1. In3Ga2AlP6 (No. 8): DFT (PBE) atomic volume 23.5 A^3/atom
2. LaSbTe3 (No. 11): DFT (PBE) D_calc 6.374 g/cc, average distance from each atom to its closest neighbor 2.915 Å, length of lattice vector a 6.145 Å, lattice parameter b 7.598 Å, unit-cell parameter c 7.443 Å, lattice parameter β (conventional cell) 105.2 deg